First-principles data

optPBE-vdW run on Ba₅Sn₂Bi (I4/mcm), neutral Bi vacancy (VBi), 32-atom cell, from the pure elements (remark: doubtful: it includes the strain energy of another functional's geometry) finished: formation enthalpy = 3.27 eV
r²SCAN run on Rh2PtAl (I-4m2), neutral Al-on-Pt antisite, 32-atom cell finished: DOS within ~0.4 eV of EF = 0.865 states/eV per atom